Crystal & System & Theory & Bond length from In to the ligand's alcohol O [Å] & Bond length from In to the ligand's carboxyl O [Å] & Shortest bond length from In to water [Å] & Longest bond length from In to water [Å] \\
\hline
[In(C$_4$H$_4$O$_6$)(H$_2$O)$_4$]+ in water & octahedral, singlet, ligand bound by 1 alcohol O and 1 carboxyl O, protonated at alcohol O and carboxyl O; ligand, in any protonation state: L-tartrate & B3LYP-D4/C-PCM with no outer waters & 2.102 & 2.164 & 2.207 & 2.238 \\